* Cs4KF5 (#87): r2SCAN meta-GGA net spin moment 0.00 μ_B/atom
* triuranium heptaoxide (U3O7) (#71): r2SCAN meta-GGA (remark: the magnetic order is undecided) net spin moment 0.40 μ_B/atom